First-principles data

We ran DFT-r2SCAN on a VTaC(0001) slab (P3m1) and found that its surface energy σ is 2.88 J m⁻². When the (001) surface of Sc4Te5Se (C2/m) is calculated with r2SCAN+rVV10, the surface energy σ is 0.45 J m⁻². When a Cu6Ni5(112) slab (C2/m) is calculated with DFT-r2SCAN, the surface energy σ is 1.84 J m⁻². We ran DFT-r2SCAN on the (112) surface of Y2RhGa8 (P4/mmm) and found that its surface energy σ is 1.07 J m⁻². We ran DFT-r2SCAN on an Au7K4Ge2(0001) slab (R-3m) and found that its surface energy σ is 0.33 J m⁻². We ran r2SCAN+rVV10 on the (101) surface of Sr3As4 (Fdd2) and found that its surface energy σ is 0.70 J m⁻². When an In2Ba4Te2S5(201) slab (P4/mbm) is calculated with DFT-r2SCAN, the surface energy σ is 0.52 J m⁻². We ran r2SCAN+rVV10 on a ZrAgCsTe3(011) slab (Cmcm) and found that its surface energy σ is 0.40 J m⁻².